{"compound": "Si", "space_group": "Fd3̄m, no. 227", "system": "Na interstitial at the Lomer dislocation, Burgers vector 1/2⟨110⟩, line along ⟨110⟩, glide plane (001), core structure: 5/7 ring, one defect per 15.4 Å of line", "method": "HSE06 on r2SCAN geometries", "remark": "the same calculation in r2SCAN missed its lab check; the crystal between the cell's cores is strongly sheared", "dislocation binding energy for a Fermi level 0.23 eV above the valence band maximum, positive if attractive [eV]": 1.63, "dislocation binding energy for a Fermi level 0.93 eV above the valence band maximum, positive if attractive [eV]": 1.63}
{"compound": "SiC", "space_group": "P6₃mc, no. 186", "system": "Li interstitial at the Si core of the vacancy-type Frank partial, 4H polytype, b = 1/4[0001], u = ⟨11-20⟩, stacking-fault plane (0001), lowest-energy core model found, linear defect density 1 per 12.3 Å", "method": "HSE06 on r2SCAN geometries", "remark": "the same calculation in r2SCAN missed its lab check in Si; the clean core has a lower form, which was corrected for", "binding energy to the dislocation in charge state +1 (positive = attractive) [eV]": 1.38}